When CoB₃S₃ in No. 36 is calculated with PBEsol, the volume is 10.9 Å^3/atom. When KBa4Au5 in Cmcm is calculated with PBE, the ΔHf is -0.66 eV per atom. We ran r²SCAN on B2 NiAl in Pm-3m and found that its calculated E_gap is 0.00 eV. In experiments on NiAl (Pm-3m), the band gap is 0 eV (CsCl structure, metallic, no gap). We ran r²SCAN+rVV10 on Tl2YCuCl6 in R3 and found that its ρ_calc is 4.79 g cm⁻³, its ΔE vs. competing phases is 53 meV per atom and its atomization energy per atom is 3.79 eV per atom. We ran r²SCAN on Cs6LaSc(AsO4)4 in Pm and found that its ΔHf is -2.17 eV per atom. When ZnTe, doped with 10^19.86 cm⁻³ As, grown at 1000 °C with anion share 0.32 is calculated with VASP (PBEsol), the log10 of the hole concentration in cm⁻³ is 19.86, the log10 of the number of compensating elementary charges per cm³ is 15.15, the log₁₀ solid solubility (cm⁻³) is 20.42 and the thermodynamic supersaturation is -0.326 eV. When Th₂Ni₂In in No. 127 is calculated with r²SCAN, the volume is 21.6 Å^3/atom. When HfO2: monoclinic HfO2 with 1 Ti added, and 1 Hf and 1 O removed, structure d146bf is calculated with our DFT code (PBEsol), the E − E_start is -0.15 eV. When a (210) slab of CsCl-type IrAl is calculated with r²SCAN, the E_vac − EF is 4.59 eV. We ran r²SCAN+rVV10 on a (111) slab of antifluorite potassium hexachloroplatinate(IV) and found that its ionisation potential from a semi-local functional is 7.01 eV and its electron affinity at the semilocal level is 5.02 eV. When a (100) slab of TlBiCl₆ in No. 12 is calculated with band alignment in G0W0 (on r²SCAN's bands), the G0W0 ionization potential is 8.84 eV and the electron affinity χ at the G_0W_0 level is 5.81 eV. When a (110) slab of La₃InB in No. 221 is calculated with r²SCAN+rVV10, the E_vac − EF is 2.36 eV. When PbBiTcO₇ in No. 147 is calculated with HSE06, the calculated E_gap is 3.08 eV. We ran PBEsol on HoPtCuSi₂ in No. 129 and found that its ΔHf is -0.89 eV per atom. We ran r²SCAN on HfAu₂ in No. 139 (remark: the magnetic order is undecided) and found that its net magnetization is 0.06 Bohr magnetons per atom. When HgPtV₂O₈ in No. 12 is calculated with HSE06, the calculated E_gap is 3.35 eV. When the (100) surface of BaGa2SiTe6 in I222 is calculated with r²SCAN+rVV10, the surface energy is 0.21 J/m2. When the TiN electrode on the HfO₂/SiO₂ bilayer (1.8 nm/0.7 nm) with 3 N at the O plane and 1 Al at the cap plane is calculated with VASP (PBE), the threshold voltage is -0.178 V, the log₁₀ of the gate dielectric leakage is -1.87 A/cm² and the effective work function is 4.03 eV. When Cs₃GaSe₃ in No. 14 is calculated with r²SCAN+rVV10, the net magnetization is 0.00 Bohr magnetons per atom. When ErPtIn in No. 189 is calculated with r²SCAN (remark: 4f moments left out), the net magnetization is 0.00 Bohr magnetons per atom. When GaAsO4 in I-4 is calculated with r²SCAN+rVV10, the calculated E_gap is 4.39 eV. We ran PBEsol on Cu3Au-type La₃In and found that its net magnetization is 0.00 Bohr magnetons per atom. We ran HSE06 on BaScInSe4 in Pnma and found that its calculated E_gap is 2.14 eV. When Sc₃BTe in No. 221 is calculated with r²SCAN+rVV10, the volume is 19.8 Å^3/atom.